Calculated properties

Task: estimate the BEEF-vdW result for the Ag_In defect in AlInZnZr [Pmmm] (1 in 8).
Answer: density of states within about 0.4 eV of the Fermi energy 0.292 states/eV per atom

Task: estimate the r2SCAN result for the Ga_Sn defect in ordered HfSn0.5Ge0.5O4 [Pm] (1 in 4).
Answer: a 4.694 Å, b-axis lattice constant 3.130 Å, unit-cell parameter c 9.417 Å, average distance from the impurity site to the 6 nearest atoms 1.999 Å and relative change in mean atomic volume -0.831 %